crystal  symmetry  functional  result
tetragonal Ac2O2Te  I4/mmm  an optimally tuned hybrid with spin-orbit coupling  calculated band gap 3.2 eV
orthorhombic Cu3BrCl2  Imm2  r2SCAN+rVV10  mass per unit volume 4.75 g/cm3; decomposition energy (negative if stable) 56 meV per atom; cohesive energy Ec 3.24 eV/atom
triclinic NiV4S8 (nickel vanadium sulfide)  P-1  r2SCAN meta-GGA  calculated band gap 0.0 eV
hexagonal CsMgBr3 (cesium magnesium bromide)  P6_3/mmc  G₀W₀@r2SCAN  lowest direct r2SCAN+G0W0 bandgap 7.04 eV; ΔEg (direct minus fundamental, G0W0 from r²SCAN) 0.00 eV
tetragonal CsKTlGa2 intermetallic  I4/mmm  r2SCAN meta-GGA  total magnetic moment per atom 0.0 Bohr magnetons per atom
tetragonal Ra4CoO5 (radium cobalt oxide)  P4/nmm  r2SCAN meta-GGA  mass per unit volume 8.48 g/cm3; decomposition energy (negative if stable) 44 meV per atom; cohesive energy Ec 4.73 eV/atom
Y2Cu2BeSi3  Amm2  r2SCAN meta-GGA  calculated band gap 0.0 eV
orthorhombic LaPdAl2 intermetallic  Cmcm  r2SCAN meta-GGA  total magnetic moment per atom 0.0 Bohr magnetons per atom